Task: estimate the DFT-r2SCAN result for the Hf-Pd-In compound Hf2Pd4In3 (No. 164).
Answer: avg. Bader charge (Hf) 1.68 e, avg. Bader charge (Pd) -0.98 e and avg. Bader charge (In) 0.18 e

Task: estimate the r2SCAN+rVV10 result for AsP2 (No. 12).
Answer: avg. Bader charge (As) 0.10 e and avg. Bader charge (P) -0.05 e

Task: estimate the DFT-r2SCAN result for BaSrCl2F2 (No. 99).
Answer: avg. Bader charge (Ba) 1.65 e, avg. Bader charge (Sr) 1.70 e, avg. Bader charge (Cl) -0.82 e and avg. Bader charge (F) -0.86 e

Q: What does DFT-r2SCAN give for Rb2ScSi4O10F (No. 87)?
A: The avg. Bader charge (Rb) is 0.88 e, the avg. Bader charge (Sc) is 2.23 e, the avg. Bader charge (Si) is 3.34 e, the avg. Bader charge (O) is -1.66 e and the avg. Bader charge (F) is -0.80 e.

Task: estimate the DFT-r2SCAN result for the Ti-Zn-Ga compound Ti12Zn3Ga (No. 123).
Answer: avg. Bader charge (Ti) 0.54 e, avg. Bader charge (Zn) -1.60 e and avg. Bader charge (Ga) -1.72 e

Task: estimate the DFT-r2SCAN result for Hf2AuC (hafnium gold carbide) (No. 63).
Answer: avg. Bader charge (Hf) 1.77 e, avg. Bader charge (Au) -1.30 e and avg. Bader charge (C) -2.24 e

Q: What does DFT-r2SCAN give for Nb3Mo3B4 (niobium molybdenum boride) (No. 38)?
A: The avg. Bader charge (Nb) is 1.23 e, the avg. Bader charge (Mo) is 0.32 e and the avg. Bader charge (B) is -1.16 e.

Q: What does r2SCAN+rVV10 give for HgAs2 (mercury arsenide) (No. 14)?
A: The avg. Bader charge (Hg) is 0.13 e and the avg. Bader charge (As) is -0.07 e.

Task: estimate the DFT-r2SCAN result for AgPt2Te3 (silver platinum telluride) (No. 164).
Answer: avg. Bader charge (Ag) 0.30 e, avg. Bader charge (Pt) -0.45 e and avg. Bader charge (Te) 0.20 e

Q: What does DFT-r2SCAN give for RhPtZn4Si2 (rhodium platinum zinc silicide) (No. 187)?
A: The avg. Bader charge (Rh) is -1.33 e, the avg. Bader charge (Pt) is -1.98 e, the avg. Bader charge (Zn) is 0.45 e and the avg. Bader charge (Si) is 0.76 e.

Task: estimate the DFT-r2SCAN result for the Li-Cd-Sn compound Li2CdSn (No. 225).
Answer: avg. Bader charge (Li) 0.85 e, avg. Bader charge (Cd) -0.45 e and avg. Bader charge (Sn) -1.25 e

Task: estimate the DFT-r2SCAN result for the Ni-Zn-Sn compound Ni8Zn2Sn (No. 12).
Answer: avg. Bader charge (Ni) -0.13 e, avg. Bader charge (Zn) 0.27 e and avg. Bader charge (Sn) 0.54 e

Q: What does DFT-r2SCAN give for La2Mn3Si5 (lanthanum manganese silicide) (No. 2)?
A: The avg. Bader charge (La) is 1.43 e, the avg. Bader charge (Mn) is 0.25 e and the avg. Bader charge (Si) is -0.72 e.

Task: estimate the r2SCAN+rVV10 result for Rb2MnSiS4 (No. 70).
Answer: avg. Bader charge (Rb) 0.84 e, avg. Bader charge (Mn) 1.17 e, avg. Bader charge (Si) 2.67 e and avg. Bader charge (S) -1.38 e

Q: What does DFT-r2SCAN give for Sc6Rh5Zn (Immm)?
A: The avg. Bader charge (Sc) is 1.56 e, the avg. Bader charge (Rh) is -1.70 e and the avg. Bader charge (Zn) is -0.85 e.

Task: estimate the DFT-r2SCAN result for the Mg-Zn-In compound Mg4ZnIn5 (No. 123).
Answer: avg. Bader charge (Mg) 1.41 e, avg. Bader charge (Zn) -0.06 e and avg. Bader charge (In) -1.12 e

Task: estimate the DFT-r2SCAN result for Hf3Zn2Al (P4/mmm).
Answer: avg. Bader charge (Hf) 0.88 e, avg. Bader charge (Zn) -0.98 e and avg. Bader charge (Al) -0.67 e

Task: estimate the DFT-r2SCAN result for calcium selenate (No. 64).
Answer: avg. Bader charge (Ca) 1.68 e, avg. Bader charge (Se) 3.00 e and avg. Bader charge (O) -1.17 e

Q: What does r2SCAN+rVV10 give for Sr5SiSb2 (No. 62)?
A: The avg. Bader charge (Sr) is 1.33 e, the avg. Bader charge (Si) is -2.45 e and the avg. Bader charge (Sb) is -2.09 e.

Q: What does r2SCAN+U give for Fe5Cr(PO4)6 (No. 146)?
A: The avg. Bader charge (Fe) is 2.04 e, the avg. Bader charge (Cr) is 2.01 e, the avg. Bader charge (P) is 3.90 e and the avg. Bader charge (O) is -1.48 e.

Q: What does DFT-r2SCAN give for Ir3Zn (C2/m)?
A: The avg. Bader charge (Ir) is -0.21 e and the avg. Bader charge (Zn) is 0.64 e.

Task: estimate the DFT-r2SCAN result for SrCaInSn (F-43m).
Answer: avg. Bader charge (Sr) 1.28 e, avg. Bader charge (Ca) 1.33 e, avg. Bader charge (In) -1.06 e and avg. Bader charge (Sn) -1.56 e

Q: What does r2SCAN+U give for ramsdellite manganese(IV) oxide?
A: The avg. Bader charge (Mn) is 2.03 e and the avg. Bader charge (O) is -1.01 e.

Q: What does r2SCAN+rVV10 give for CaLa2Se3 (calcium lanthanum selenide) (No. 71)?
A: The avg. Bader charge (Ca) is 1.45 e, the avg. Bader charge (La) is 1.56 e and the avg. Bader charge (Se) is -1.52 e.